First-principles data

YSc5InN7 (space group R3m), Mn substituting for Sc (site 2 of 5), 1 in 15 by r²SCAN -> energy of substitution 3.96 eV
Al3As2Sb (space group P63mc) by r²SCAN -> unit-cell parameter a 4.121 Å, cell parameter along the c axis 20.39 Å
ScAuGa (space group P-6m2), neutral Au-on-Sc antisite (site 2 of 2), 36-atom cell by r2SCAN+SOC -> density of states within about 0.4 eV of the Fermi energy 0.435 states/eV per atom
Ga2TeSe (space group Pnma, no. 62), two-dimensional crystal, 2-layer by rVV10 -> valence band maximum below the vacuum level 5.27 eV
Pd2AgCuIn (space group R3m, no. 160) by PET-OMAD-S (machine-learned potential) -> G_Hill 38.88 GPa, E_Hill 106.1 GPa, elastic stiffness coefficient c11 176.5 GPa, elastic stiffness coefficient c12 102.6 GPa, elastic stiffness coefficient c13 98.83 GPa, elastic stiffness coefficient c33 234.7 GPa
HgMnF6 (space group R-3, no. 148), neutral Hg monovacancy, 32 atoms/cell by r2SCAN+rVV10 -> total spin magnetic moment of the cell 10 Bohr magnetons, maximum local spin moment 2.557 Bohr magnetons
Ni7Al (space group Fm-3m, no. 225), Cd substitutional on Al, 1/4 substitution by r²SCAN -> density of states within about 0.4 eV of the Fermi energy 0.995 states/eV per atom, spin polarization ratio near the Fermi energy -62.77 %, total spin magnetic moment of the cell 15.66 Bohr magnetons, maximum local spin moment 0.805 Bohr magnetons
Cs2Cd2AsBi (space group P4mm) by AM05 -> density of states within about 0.4 eV of the Fermi energy 0.114 states/eV per atom